First-principles data

Compound, Symmetry, System, Theory, Remark, Result, lab value
Fe2MnPd2Ni3, No. 25, -, DFT-LDA, not the ground state, calculated energy band gap 0.00 eV, -
Sb2Se2Te, -, sheet, HSE06@PBE, doubtful, E_vac − E_CBM 4.63 eV, -
ordered Ba0.5Sr0.5Bi3, No. 123, -3% [100] uniaxial strain, GGA-PBEsol, -, c 10.31 Å; mass density 9.668 g/cm3; mean nearest-neighbor separation 3.505 Å; minimum distance from Sr to its nearest neighbors 3.494 Å; longest Sr bond length in the first coordination shell 3.588 Å; average Poisson strain 1.311 %, -
ordered Cd0.75Zn0.25Se, No. 6, +2.4% [100] uniaxial strain, GGA-PBEsol, -, calculated energy band gap 0.49 eV, -
CuBiVO4, P4322, -, PBE+U, -, total magnetic moment per atom 0.14 μB per atom, -
matlockite-type BiOBr, -, -, PBE+D3(BJ), -, average electron effective mass 0.40 m0, -
Mg2AsCl, No. 156, "(0001) biaxial strain, ε = -1.2%", PBE+D3(BJ), -, "ΔE vs. the undeformed cell 2.263 meV per atom; average in-plane normal stress (+ tensile, − compressive) -1.339 GPa", -
TaVO4, No. 113, ferromagnetic, DFT-LDA, doubtful: it includes the strain energy of another functional's geometry, ΔHf -3.07 eV per atom, -
ordered PbZr0.5Ti0.5O3, No. 123, -, r²SCAN, -, ΔHf -2.62 eV per atom, -
GaBNSb, P-6m2, -, PBE+D3, -, cell volume per atom 18.3 Å^3/atom, -
KLaZr2O6, No. 123, -, GGA-PBE, -, mass density 5.280 g/cm3; mean nearest-neighbor separation 2.239 Å; unit cell dimension a 4.140 Å; c 8.375 Å; average Zr-site bond length (6 nearest neighbors) 2.093 Å, -
MnRh, No. 221, -, GGA-PBEsol, -, Debye temperature ΘD from the average sound velocity 436.5 K, -
EuCu4Ga8, No. 69, -, PBE+U, -, unit cell dimension a 5.254 Å; cell length b 12.68 Å; c 12.79 Å, -
ZrSiO4, No. 125, "+3% shear, axes [100] and [001]", GGA-PBEsol, doubtful, average electron effective mass 1.94 m0, -
ZrTi2, No. 191, -, GGA-PBE, -, lowest zone-centre optic mode frequency (negative when imaginary) 105.9 cm^-1, -
CsPbBr3, No. 140, -, HSE06@PBE, "doubtful: the k-mesh, or the interpolation on it, may be too coarse", calculated energy band gap 2.50 eV, -
In3P2As, No. 31, -, GGA-PBEsol, -, cell volume per atom 26.3 Å^3/atom, -
Ta2O5, Pmmn, -, PET-OMAD-S (machine-learned potential), doubtful, G_VRH 68.29 GPa; E_Hill 185.7 GPa; Poisson's ratio (Voigt–Reuss–Hill average) 0.360; longitudinal sound velocity vl (polycrystalline) 6.400 km/s; vt (polycrystal) 2.996 km/s; Debye temperature ΘD from the average sound velocity 418.9 K, "Ta2O5 (phase not stated): shear modulus 58 GPa (effective C44 of textured sputtered film, surface acoustic waves), Young's modulus 116 GPa (film, ion-beam sputtered, 150 nm on fused silica, nanoindentation continuous stiffness), Poisson's ratio 0.29 (film), longitudinal speed of sound 4.8 km/s (textured polycrystalline sputtered film), transverse speed of sound 2.6 km/s (textured sputtered film, surface acoustic waves)"
BiFeVO5, No. 2, -, r²SCAN, -, highest spin moment of any atom 3.670 Bohr magnetons, -
Pb3Si3C2, P3m1, -, DFT-LDA, -, cell volume per atom 22.5 Å^3/atom, -
Mg5ZnO6, No. 157, 5 GPa, GGA-PBE, -, calculated energy band gap 3.17 eV, -
tetragonal SnO, -, "(001) biaxial strain, ε = -1.2%", PBE+D3, -, "N(E) within ~0.2 eV of EF 0.029 states/eV per atom; ΔE vs. the undeformed cell 2.655 meV per atom; average in-plane normal stress (+ tensile, − compressive) -1.924 GPa", -
VNb2GeSi5, I4mm, -, PET-OMat-S (machine-learned potential), -, elastic constant C44 149.0 GPa; Poisson's ratio (Voigt–Reuss–Hill average) 0.233, -
BN, No. 187, -, GGA-PBEsol, -, ΔHf 1.12 eV per atom, BN (phase not stated): formation enthalpy -254 kJ/mol (298 K)